1. PtSnVSe6 [Cm, #8], antiferromagnetic order between adjacent (110) planes: r2SCAN+D3(BJ) net magnetization 0.00 μB/atom
2. Pb2Ca2SbBiSe [I4mm, #107]: PET-MAD-S 1.6 (machine-learned potential) heat of formation -0.70 eV/atom